| crystal | case | functional | remark | result |
|---|---|---|---|---|
| isolated system of one neutral antimony atom and one neutral thallium atom | lowest-energy state found, with respect to the isolated atoms | scalar-relativistic Hartree-Fock | not checked against measurements | V(r = 0.9 Å) 568.8 eV; V(r = 1 Å) 364.8 eV; V(r = 1.1 Å) 233.4 eV |
| isolated system of one neutral vanadium atom and one neutral platinum atom | lowest-energy state found, with respect to the isolated atoms | scalar-relativistic PBE0 | not checked against measurements; lacks spin-orbit coupling, which matters here | V(r = 1.6 Å) 3.284 eV; V(r = 1.8 Å) -1.543 eV; V(r = 2 Å) -3.124 eV |
| isolated system of one neutral iron atom and one neutral antimony atom | lowest-energy state found, with respect to the isolated atoms | scalar-relativistic r2SCAN | not checked against measurements | V(r = 2.2 Å) -1.675 eV |
| an isolated pair of neutral Ru and Tl atoms | lowest electronic state found, relative to the separate atoms | scalar-relativistic PBE0 | not checked against measurements | V(r = 0.9 Å) 458.2 eV; V(r = 1 Å) 287.9 eV |
| isolated system of one neutral ruthenium atom and one neutral antimony atom | lowest-energy state found, with respect to the isolated atoms | scalar-relativistic Hartree-Fock | not checked against measurements | V(r = 0.8 Å) 632.5 eV; V(r = 0.9 Å) 398.5 eV; V(r = 1 Å) 259.4 eV; V(r = 1.1 Å) 171.6 eV; V(r = 1.2 Å) 114.1 eV; V(r = 1.3 Å) 76.42 eV |
| an isolated pair of neutral Zn and Te atoms | lowest electronic state found, relative to the separate atoms | scalar-relativistic MP2 | not checked against measurements | V(r = 1.3 Å) 40.43 eV; V(r = 1.4 Å) 25.58 eV; V(r = 1.5 Å) 15.97 eV; V(r = 1.6 Å) 9.664 eV; V(r = 1.8 Å) 2.803 eV; V(r = 2 Å) 0.000 eV |
| isolated system of one neutral thallium atom and one neutral lead atom | lowest-energy state found, with respect to the isolated atoms | scalar-relativistic LDA | not checked against measurements; lacks spin-orbit coupling, which matters here | V(r = 1.2 Å) 175.6 eV; V(r = 1.3 Å) 114.1 eV; V(r = 1.4 Å) 73.66 eV; V(r = 1.5 Å) 47.46 eV; V(r = 1.6 Å) 30.36 eV; V(r = 1.8 Å) 11.77 eV |
| isolated system of one neutral gallium atom and one neutral niobium atom | lowest-energy state found, with respect to the isolated atoms | scalar-relativistic Hartree-Fock | not checked against measurements | V(r = 0.7 Å) 597.9 eV; V(r = 0.8 Å) 355.5 eV; V(r = 0.9 Å) 223.6 eV; V(r = 1 Å) 145.3 eV; V(r = 1.1 Å) 95.82 eV; V(r = 1.2 Å) 63.82 eV |
| an isolated pair of neutral Br and Rb atoms | lowest electronic state found, relative to the separate atoms | scalar-relativistic Hartree-Fock | not checked against measurements | V(r = 0.3 Å) 8294.5 eV; V(r = 0.35 Å) 5624.8 eV; V(r = 0.4 Å) 3897.9 eV; V(r = 0.45 Å) 2794.9 eV; V(r = 0.5 Å) 2079.8 eV; V(r = 0.6 Å) 1144.3 eV |
| isolated system of one neutral indium atom and one neutral antimony atom | lowest-energy state found, with respect to the isolated atoms | scalar-relativistic ωB97M-V | not checked against measurements | V(r = 0.35 Å) 9277.1 eV; V(r = 0.4 Å) 6456.2 eV; V(r = 0.45 Å) 4694.7 eV; V(r = 0.5 Å) 3494.6 eV; V(r = 0.6 Å) 1987.1 eV; V(r = 0.7 Å) 1154.9 eV |
| isolated system of one neutral phosphorus atom and one neutral lead atom | lowest-energy state found, with respect to the isolated atoms | scalar-relativistic PBE0 | not checked against measurements | V(r = 0.3 Å) 7291.3 eV; V(r = 0.35 Å) 4929.2 eV; V(r = 0.4 Å) 3441.7 eV; V(r = 0.45 Å) 2455.8 eV; V(r = 0.5 Å) 1791.5 eV; V(r = 0.6 Å) 1017.6 eV |
| isolated system of one neutral krypton atom and one neutral cesium atom | lowest-energy state found, with respect to the isolated atoms | scalar-relativistic ωB97M-V | not checked against measurements | V(r = 1.3 Å) 94.38 eV; V(r = 1.4 Å) 68.69 eV; V(r = 1.5 Å) 50.68 eV; V(r = 1.6 Å) 37.43 eV; V(r = 1.8 Å) 20.73 eV; V(r = 2 Å) 11.47 eV |
| isolated system of one neutral cesium atom and one neutral thallium atom | lowest-energy state found, with respect to the isolated atoms | scalar-relativistic Hartree-Fock | not checked against measurements; lacks spin-orbit coupling, which matters here | V(r = 2 Å) 11.38 eV; V(r = 2.2 Å) 6.256 eV; V(r = 2.4 Å) 3.409 eV; V(r = 2.6 Å) 1.799 eV; V(r = 2.8 Å) 0.898 eV; V(r = 3 Å) 0.415 eV |
| isolated system of one neutral chlorine atom and one neutral scandium atom | lowest-energy state found, with respect to the isolated atoms | scalar-relativistic PBE0 | not checked against measurements | V(r = 1 Å) 78.42 eV; V(r = 1.1 Å) 52.19 eV; V(r = 1.2 Å) 34.97 eV; V(r = 1.3 Å) 22.14 eV; V(r = 1.4 Å) 13.31 eV; V(r = 1.5 Å) 7.144 eV |
| an isolated pair of neutral Sb and Ba atoms | lowest electronic state found, relative to the separate atoms | scalar-relativistic MP2 | not checked against measurements | V(r = 1 Å) 330.3 eV; V(r = 1.1 Å) 221.2 eV; V(r = 1.2 Å) 151.9 eV; V(r = 1.3 Å) 106.3 eV; V(r = 1.4 Å) 74.98 eV; V(r = 1.5 Å) 52.83 eV |
| an isolated pair of neutral Ga and Os atoms | lowest electronic state found, relative to the separate atoms | scalar-relativistic LDA | not checked against measurements | V(r = 0.8 Å) 459.4 eV; V(r = 0.9 Å) 275.8 eV |
| isolated system of one neutral helium atom and one neutral scandium atom | lowest-energy state found, with respect to the isolated atoms | scalar-relativistic ωB97M-V | not checked against measurements | V(r = 1.2 Å) 7.117 eV; V(r = 1.3 Å) 4.735 eV; V(r = 1.4 Å) 3.175 eV; V(r = 1.5 Å) 2.170 eV; V(r = 1.6 Å) 1.532 eV; V(r = 1.8 Å) 0.872 eV |
| isolated system of one neutral cadmium atom and one neutral tantalum atom | lowest-energy state found, with respect to the isolated atoms | scalar-relativistic ωB97M-V | not checked against measurements | V(r = 0.9 Å) 415.9 eV; V(r = 1 Å) 258.1 eV |
| isolated system of one neutral chlorine atom and one neutral palladium atom | lowest-energy state found, with respect to the isolated atoms | scalar-relativistic LDA | not checked against measurements | V(r = 1.2 Å) 38.63 eV; V(r = 1.3 Å) 23.17 eV; V(r = 1.4 Å) 13.18 eV; V(r = 1.5 Å) 6.664 eV; V(r = 1.6 Å) 2.454 eV; V(r = 1.8 Å) -1.843 eV |
| isolated system of one neutral molybdenum atom and one neutral palladium atom | lowest-energy state found, with respect to the isolated atoms | scalar-relativistic ωB97M-V | not checked against measurements | V(r = 1.3 Å) 45.64 eV; V(r = 1.4 Å) 28.11 eV; V(r = 1.5 Å) 17.32 eV; V(r = 1.6 Å) 10.74 eV; V(r = 1.8 Å) 3.541 eV; V(r = 2 Å) 0.514 eV |
| an isolated pair of neutral Ge and Cd atoms | lowest electronic state found, relative to the separate atoms | scalar-relativistic r2SCAN | not checked against measurements | V(r = 0.3 Å) 9451.4 eV; V(r = 0.4 Å) 4449.2 eV; V(r = 0.45 Å) 3181.2 eV; V(r = 0.5 Å) 2261.1 eV; V(r = 0.6 Å) 1221.3 eV; V(r = 0.7 Å) 718.8 eV |
| an isolated pair of neutral Cu and Ga atoms | lowest electronic state found, relative to the separate atoms | scalar-relativistic Hartree-Fock | not checked against measurements | V(r = 0.6 Å) 771.4 eV; V(r = 0.7 Å) 452.8 eV; V(r = 0.8 Å) 268.8 eV; V(r = 0.9 Å) 164.4 eV; V(r = 1 Å) 99.08 eV; V(r = 1.1 Å) 60.26 eV |
| isolated system of one neutral helium atom and one neutral platinum atom | lowest-energy state found, with respect to the isolated atoms | scalar-relativistic CCSD(T) | not checked against measurements | V(r = 0.1 Å) 9524.1 eV; V(r = 0.125 Å) 6490.7 eV; V(r = 0.15 Å) 4618.9 eV; V(r = 0.2 Å) 2551.9 eV; V(r = 0.25 Å) 1555.8 eV; V(r = 0.3 Å) 1021.0 eV |
| isolated system of one neutral nickel atom and one neutral hafnium atom | lowest-energy state found, with respect to the isolated atoms | scalar-relativistic PBE0 | not checked against measurements; lacks spin-orbit coupling, which matters here | V(r = 1 Å) 129.4 eV; V(r = 1.1 Å) 76.60 eV; V(r = 1.2 Å) 44.97 eV; V(r = 1.3 Å) 25.97 eV; V(r = 1.4 Å) 14.54 eV; V(r = 1.5 Å) 7.580 eV |
| isolated system of one neutral hydrogen atom and one neutral scandium atom | lowest-energy state found, with respect to the isolated atoms | scalar-relativistic MP2 | not checked against measurements | V(r = 1.2 Å) 0.786 eV; V(r = 1.3 Å) -0.433 eV; V(r = 1.4 Å) -1.240 eV |
| isolated system of one neutral lithium atom and one neutral oxygen atom | lowest-energy state found, with respect to the isolated atoms | scalar-relativistic r2SCAN | not checked against measurements | V(r = 1.2 Å) -1.293 eV; V(r = 1.3 Å) -2.442 eV |
| isolated system of one neutral phosphorus atom and one neutral germanium atom | lowest-energy state found, with respect to the isolated atoms | scalar-relativistic r2SCAN | not checked against measurements | V(r = 0.2 Å) 9091.9 eV; V(r = 0.25 Å) 5676.7 eV; V(r = 0.3 Å) 3680.1 eV; V(r = 0.35 Å) 2480.1 eV; V(r = 0.4 Å) 1741.9 eV; V(r = 0.45 Å) 1270.4 eV |
| isolated system of one neutral beryllium atom and one neutral sodium atom | lowest-energy state found, with respect to the isolated atoms | scalar-relativistic MP2 | not checked against measurements | V(r = 0.6 Å) 91.88 eV; V(r = 0.7 Å) 54.92 eV; V(r = 0.8 Å) 34.34 eV; V(r = 0.9 Å) 22.67 eV; V(r = 1 Å) 15.84 eV; V(r = 1.1 Å) 11.67 eV |
| isolated system of one neutral sodium atom and one neutral rhenium atom | lowest-energy state found, with respect to the isolated atoms | scalar-relativistic CCSD(T) | not checked against measurements; lacks spin-orbit coupling, which matters here | V(r = 1.5 Å) 13.13 eV; V(r = 1.6 Å) 9.335 eV; V(r = 1.8 Å) 4.921 eV; V(r = 2 Å) 2.531 eV; V(r = 2.6 Å) 0.238 eV |
| isolated system of one neutral copper atom and one neutral bismuth atom | lowest-energy state found, with respect to the isolated atoms | scalar-relativistic MP2 | not checked against measurements; lacks spin-orbit coupling, which matters here | V(r = 1.8 Å) 3.210 eV; V(r = 2 Å) -0.144 eV; V(r = 2.2 Å) -1.381 eV |
| isolated system of one neutral chromium atom and one neutral osmium atom | lowest-energy state found, with respect to the isolated atoms | scalar-relativistic r2SCAN | not checked against measurements | V(r = 0.7 Å) 686.9 eV; V(r = 0.8 Å) 384.2 eV; V(r = 0.9 Å) 220.4 eV |
| isolated system of one neutral technetium atom and one neutral osmium atom | lowest-energy state found, with respect to the isolated atoms | scalar-relativistic MP2 | not checked against measurements; lacks spin-orbit coupling, which matters here | V(r = 1.2 Å) 81.14 eV; V(r = 1.3 Å) 45.60 eV; V(r = 1.4 Å) 23.85 eV; V(r = 2 Å) -3.486 eV |